First-principles data

| Crystal | Symmetry | Case | Method | Remark | Result |
|---|---|---|---|---|---|
| OsRh3B8 | Amm2 | - | SevenNet-l3i5 (machine-learned potential) | - | lowest zone-center optical phonon frequency (negative if imaginary) 134.7 cm⁻¹ |
| ordered Nb0.5Ta0.5 | P4/mmm | - | SCAN | - | lowest zone-center optical phonon frequency (negative if imaginary) 125.0 cm⁻¹ |
| ordered In0.5Ga0.5N | R3m | - | r2SCAN meta-GGA | - | lowest zone-center optical phonon frequency (negative if imaginary) 105.0 cm⁻¹ |
| Mg2ZnO3 | P-3m1 | uniaxial strain ε = +2% along [0001] | GGA-PBE | - | lowest zone-center optical phonon frequency (negative if imaginary) 121.5 cm⁻¹ |
| Y2InN3 | P-3m1 | - | GGA-PBEsol | - | lowest zone-center optical phonon frequency (negative if imaginary) 96.31 cm⁻¹; mean clamped-ion dielectric constant 9.141; static refractive index n(0) averaged over directions 3.023 |
| wurtzite AlAs | P63mc | on the lattice of GaAs | GFN1-xTB (tight binding) | - | lowest zone-center optical phonon frequency (negative if imaginary) 55.40 cm⁻¹ |
| CsCl-type MgSc | - | uniaxial strain ε = +2% along [110] | r2SCAN meta-GGA | - | lowest zone-center optical phonon frequency (negative if imaginary) 260.7 cm⁻¹ |
| ordered Cd0.5Zn0.5MnTe2 | Cm | - | MACE-MPA-0 (machine-learned potential) | - | lowest zone-center optical phonon frequency (negative if imaginary) 29.88 cm⁻¹ |
| Rb4CdAsP | R3m | - | r2SCAN meta-GGA | - | lowest zone-center optical phonon frequency (negative if imaginary) 34.00 cm⁻¹ |
| LuNbO4 | I41/amd | - | MACE-MPA-0 (machine-learned potential) | - | lowest zone-center optical phonon frequency (negative if imaginary) 42.02 cm⁻¹ |
| Ag2CdIn | Pmm2 | - | GGA-PBE | - | lowest zone-center optical phonon frequency (negative if imaginary) 56.58 cm⁻¹ |
| WC-type MoN | P-6m2 | -3% (10-10) biaxial strain | GGA-PBEsol | - | lowest zone-center optical phonon frequency (negative if imaginary) 529.5 cm⁻¹ |
| GeSi2 | I-4m2 | - | PET-OMAD-S (machine-learned potential) | - | lowest zone-center optical phonon frequency (negative if imaginary) 94.37 cm⁻¹ |
| SrFe2ZrO6 | P4/mmm | - | rigid-ion Morse (force field) | - | lowest zone-center optical phonon frequency (negative if imaginary) -183.4 cm⁻¹ |
| BaTiCO | P3m1 | - | SevenNet-0 (machine-learned potential) | doubtful: it relaxed to a cell whose proportions differ from the given one's by over 8% | lowest zone-center optical phonon frequency (negative if imaginary) 108.1 cm⁻¹ |
| ordered Ge0.625Si0.375 | P3m1 | - | GFN1-xTB (tight binding) | - | lowest zone-center optical phonon frequency (negative if imaginary) 44.72 cm⁻¹ |
| NiCu3 | Pm-3m | - | EAM (force field) | - | lowest zone-center optical phonon frequency (negative if imaginary) 178.8 cm⁻¹ |
| Ca2Sc2CAs2 | P-6m2 | uniaxial strain ε = +3.6% along [0001] | GGA-PBEsol | - | lowest zone-center optical phonon frequency (negative if imaginary) 74.87 cm⁻¹ |
| ordered BaZr0.5Ti0.5O3 | Fm-3m | - | GGA-PBEsol | - | lowest zone-center optical phonon frequency (negative if imaginary) 119.2 cm⁻¹; mean clamped-ion dielectric constant 5.698; static refractive index n(0) averaged over directions 2.387; birefringence n∥ − n⊥ relative to the optic axis 0.000 |
| Pb2HfSnO6 | C2/m | - | DFT-LDA | - | lowest zone-center optical phonon frequency (negative if imaginary) -32.41 cm⁻¹ |
| TiRuIrAl | P4mm | +3% uniaxial strain along [001], other dimensions held | GGA-PBEsol | - | lowest zone-center optical phonon frequency (negative if imaginary) 134.6 cm⁻¹ |
| Hg2ZnTe3 | Imm2 | (010) in-plane biaxial strain of +1.5%, no out-of-plane cell relaxation | Stillinger-Weber (force field) | - | lowest zone-center optical phonon frequency (negative if imaginary) 47.74 cm⁻¹ |
| YGaN2 | R-3m | using the ScGaN2 cell parameters | GGA-PBEsol | - | lowest zone-center optical phonon frequency (negative if imaginary) 148.2 cm⁻¹; mean clamped-ion dielectric constant 8.626; static refractive index n(0) averaged over directions 2.937; birefringence n∥ − n⊥ relative to the optic axis -0.025 |
| ordered Cu2P0.5As0.5 | P4mm | - | MACE-MPA-0 (machine-learned potential) | - | lowest zone-center optical phonon frequency (negative if imaginary) 48.28 cm⁻¹ |